Simulation summary

Within PBEsol, Mn2FeNi (space group P4mm) (remark: doubtful) is found to have an a of 2.451 angstrom, a c-axis length of 7.006 angstrom, a density ρ of 8.853 g/cm^3, an average nearest-neighbour interatomic distance of 2.443 angstrom and a shortest interatomic distance of 2.435 angstrom.
S<sub>2</sub>Se<sub>6</sub>WZr<sub>3</sub> (space group No. 156) was studied in rVV10, where its a equals 3.597 angstrom and its c-axis length equals 25.71 angstrom.
Fe<sub>2</sub>PdPt (space group No. 47) was studied in PBEsol, where its a equals 2.679 angstrom, its b-axis lattice constant equals 3.707 angstrom, its c-axis length equals 5.362 angstrom, its density ρ equals 12.88 g/cm^3, its average nearest-neighbour interatomic distance equals 2.648 angstrom and its shortest interatomic distance equals 2.645 angstrom.
Si substituting for B in KBBF (KBe2BO3F2) (space group R32) (1 in 4) was studied in PBE, where its a equals 4.505 angstrom, its c-axis length equals 19.70 angstrom, its ⟨d<sub>NN</sub>⟩ (dopant site, 3-fold coordination) equals 1.642 angstrom and its volumetric strain based on volume per atom equals 3.192 %.
Experimentally, CsF (Fm-3m) has a = 6.02 Å (NaCl structure, 293 K) and a density of 4.64 g/cm³ (single crystal). rock-salt CsF (space group Fm-3m) was studied in r²SCAN, where its a equals 6.012 angstrom, its density ρ equals 4.643 g/cm^3, its average nearest-neighbour interatomic distance equals 3.006 angstrom and its mean interatomic distance between cesium and its 6 nearest neighbouring atoms equals 3.006 angstrom.
Within PBE, HfO<sub>8</sub>TiZr<sub>2</sub> (space group No. 35) is found to have an a of 6.819 angstrom, a b-axis lattice constant of 6.828 angstrom and a c-axis length of 6.376 angstrom.
Within PBE+D3(BJ), the As<sub>Se</sub> defect (site 2 of 4) in HfSSe (space group No. 156) (x_As = 8.33%) is found to have an a of 3.645 angstrom, a c-axis length of 23.55 angstrom, a ⟨d<sub>NN</sub>⟩ (dopant site, 3-fold coordination) of 2.650 angstrom and a volumetric strain based on volume per atom of -1.280 %.
Ni3Sn (space group Pmmn) was studied in PBE, where its a equals 4.274 angstrom, its b-axis lattice constant equals 5.343 angstrom, its c-axis length equals 4.556 angstrom, its density ρ equals 9.411 g/cm^3, its average nearest-neighbour interatomic distance equals 2.563 angstrom and its shortest interatomic distance equals 2.542 angstrom.